Simulation summary

When the reaction Me-amd* → CH3NC(CH3)NCH2* + H* on Al-terminated θ-CuAl2(001) (Me-amd: N,N'-dimethylacetamidinate) is calculated with harmonic transition-state theory on r2SCAN+rVV10//rev-vdW-DF2 (remark: the same calculation in rev-vdW-DF2 missed its lab check on barriers), the log10 of the forward rate constant in s⁻¹ (200 °C) is 2.0, the log10 of the forward rate constant in s⁻¹ (300 °C) is 3.7, the log10 of the forward rate constant in s⁻¹ (400 °C) is 5.0 and the log10 of the backward rate constant in s⁻¹ (300 °C, per site at unit coverages) is 3.7.
When the reaction Ru(MeCp)* + O* → Ru(cyclo[C(CH2)CHCHCHCH])* + OH* on Ru(0001) is calculated with harmonic transition-state theory on RPBE//rev-vdW-DF2 (remark: no saddle was found on the path), the log10 of the forward rate constant in s⁻¹ (200 °C, per site at unit coverages) is -3.0, the log10 of the forward rate constant in s⁻¹ (300 °C, per site at unit coverages) is -0.2, the log10 of the forward rate constant in s⁻¹ (400 °C, per site at unit coverages) is 1.9 and the log10 of the backward rate constant in s⁻¹ (300 °C, per site at unit coverages) is 10.1.